DFT results

Formula  Case  Theory  Wiberg bond index between Cu and the carboxyl O of the ligand  WBI of the Cu–N bond to the ligand's amino group  Minimum Cu–water Wiberg bond order  Largest Cu–water Wiberg bond order
aqueous [Cu(C5H8NO2)(H2O)4]⁺ ion  octahedral, doublet, ligand bound by 1 amine N and 1 carboxyl O; ligand, in any protonation state: L-prolinate  ωB97M-V/SMD//B3LYP-D4 with no outer waters  0.24  0.27  0.06  0.15